First-principles data

TcKRb<sub>2</sub>O<sub>4</sub> [I-4, No. 82], under 5 GPa
functional: LDA
calculated minimum vertical band gap: 1.251 eV

mercuric fluoride [Pnma, No. 62], uniaxial strain ε = +3% along [100]
functional: DD-r2SCANH
calculated minimum vertical band gap: 3.970 eV

Mg<sub>2</sub>H<sub>2</sub>O<sub>3</sub> [P-3m1, No. 164]
functional: HSE06+D3
calculated minimum vertical band gap: 5.828 eV

Al<sub>3</sub>GaP<sub>2</sub>Sb<sub>2</sub> [P-4m2, No. 115], uniaxial strain ε = +2% along [001]
functional: HSE06
calculated minimum vertical band gap: 1.475 eV

CaSrPI [R3m, No. 160], at the lattice parameters of SrCaAsI
functional: HSE12s
calculated minimum vertical band gap: 2.669 eV

Al<sub>2</sub>GaPAs<sub>2</sub> [I-4m2, No. 119], uniaxial strain ε = +2% along [001]
functional: PBEsol
calculated minimum vertical band gap: 1.329 eV

Sr<sub>2</sub>STe [R-3m, No. 166]
functional: M06-SX
calculated minimum vertical band gap: 3.117 eV

HgCd<sub>3</sub>S<sub>4</sub> [P3m1, No. 156]
functional: HSE06
calculated minimum vertical band gap: 1.537 eV

Ba3Al2WO9 [P-3m1]
functional: HISS+SOC
calculated minimum vertical band gap: 4.412 eV

Zn<sub>4</sub>CdO<sub>5</sub> [R3m, No. 160], (0001) plane strained biaxially by +3%, remaining dimensions unchanged
functional: PBEsol
calculated minimum vertical band gap: 0.172 eV

GaIn<sub>4</sub>PAs<sub>4</sub> [Imm2, No. 44], -2.4% [010] uniaxial strain, lateral dimensions fixed
functional: HISS
calculated minimum vertical band gap: 1.131 eV
total energy per atom referenced to zero strain: 6.137 meV/atom
applied uniaxial stress (σ > 0 for tension): -3.196 GPa

Ba<sub>2</sub>KSbO<sub>5</sub> [Immm, No. 71], at the lattice parameters of KBa<sub>2</sub>BiO<sub>5</sub>
functional: revPBE0
calculated minimum vertical band gap: 4.544 eV